InGaZnO4 in a low-density amorphous state at 5.53 g/cm³, O atom (bonded to 2 Ga and 1 Zn at 1.87 to 1.97 Å), defect-free quenched configuration #3 | DFT (r2SCAN) (remark: such values missed their lab check; a learned potential made the glass) | NQCC C_Q for ¹⁷O: 4.83 MHz | asymmetry parameter of the nuclear quadrupole interaction: 0.35